## CrB-type YGe (100) surface, 4.2 Å film
r²SCAN+rVV10 results
DOS within ~0.2 eV of E_F: 0.537 states/eV per atom

## Ag8Sn3 (100) surface (No. 12), 13.6 Å film
TASK results
electron work function: 3.78 eV

## pyrochlore indium digermanate, silicon substituting for indium, 1 in 8
HSE06 results
calculated largest energy gap near the Fermi level: 2.773 eV
calculated gap between the highest occupied and lowest unoccupied levels: 0.000 eV
experimental value: undoped In2Ge2O7 (C2/m): band gap = 4.43 eV

## Cu3Al (No. 156), gallium substituting for aluminum (site 1 of 2), 12.5% Ga
r²SCAN-L results
remark: doubtful: the k-mesh, or the interpolation on it, may be too coarse
DOS within ~0.4 eV of E_F: 0.290 states/eV per atom

## Zr2FePd (110) surface (No. 123), 6.8 Å film
r2SCAN results
calculated band gap: 0.00 eV

## Hf6FeTe2 (P31m), Cl substituting for Te, 1 in 6
LAK results
DOS within ~0.4 eV of E_F: 0.652 states/eV per atom

## strontium orthogermanate (010) surface (No. 70), 7.8 Å film
r²SCAN+D3(BJ)-ATM results
EA: 2.55 eV

## SrCa11 (No. 123), yttrium substituting for calcium (site 3 of 5), 1 in 22
PBEsol results
DOS within ~0.4 eV of E_F: 1.268 states/eV per atom